DFT results

PBE+D3(BJ) predicts that rhombohedral Sb₂SSeTe (R3m, no. 160) (-0.75% equibiaxial strain in (0001)) has an energy relative to the unstrained structure of 0.928 meV atom⁻¹ and an average in-plane stress (tensile positive) of -0.714 GPa.